GeTe₂ (germanium ditelluride) in I4̄2d | r²SCAN+rVV10 | electron band mass 0.38 m₀
BaAgSeBr in R3̄m | r²SCAN+rVV10 | electron band mass 0.35 m₀
MgFeF₄ in Cmmm | r²SCAN+U | electron band mass 4.00 m₀
FeZr₆Cl₁₄ in Cmce | r²SCAN+rVV10 | electron band mass 24.00 m₀
Pt2SnSe6 in C2/m | r²SCAN+rVV10 | electron band mass 0.48 m₀
cubic K₂NaYF₆ | r2SCAN | electron band mass 0.57 m₀
N₂O₃ (dinitrogen trioxide) in P2₁2₁2₁ | r²SCAN+rVV10 | electron band mass 13.00 m₀
PuTaN₃ in Pnma | r2SCAN | electron band mass 2.10 m₀
Eu₃GaO₆ in Cmc2₁ | r2SCAN | electron band mass 42.00 m₀
Cs₂RbMgCl₅ in Immm | r²SCAN+rVV10 | electron band mass 0.48 m₀
RaGa₂SiS₆ in P1 | r2SCAN | electron band mass 0.52 m₀
KBiMgS₃ in P2₁/m | r²SCAN+rVV10 | electron band mass 0.69 m₀